crystal, symmetry, case, theory, result
In3AlP3Sb, Pm, "neutral Al_In center (next to 4 P), 32-atom cell", GW (G0W0@r²SCAN), theoretical widest gap near the Fermi level 0.508 eV; theoretical gap between filled and empty levels 0.508 eV
V5Al, Cmmm, "(100) surface, 6.4 Å film", LDA, work function 5.25 eV
Ca3Cu2Ni2As4, P-3m1, "Hf_Ca center (next to 6 As and 6 Cu), 1 in 9", r²SCAN+rVV10, density of states within about 0.4 eV of the Fermi level 0.406 states/eV per atom
AlSiTe, R-3m, -, HSE06, electron effective mass 1.04 m_e
NaHgPbSb, F-43m, -, MACE-MPA-0 (machine-learned potential), shear modulus (Hill average) 7.00 GPa; Young's modulus (Hill average) 19.44 GPa; elastic constant C11 35.19 GPa; elastic constant C12 26.06 GPa; elastic constant C44 9.32 GPa; Poisson's ratio (Hill average) 0.389
Pd4Ni, -, "thin (001)-oriented layer, about 9 Å thick ({100} on the underlying cubic axes), with Pt for the outermost Pd", LDA, work function 6.08 eV
NbTi5Si6, Immm, "Ge_Si center (site 1 of 3), 1 in 12", PET-OMat-S (machine-learned potential), substitution energy 0.20 eV
Zr2N2O, I4/mmm, -, SevenNet-l3i5+D3(BJ) (machine-learned potential), volume 18.1 Å³/atom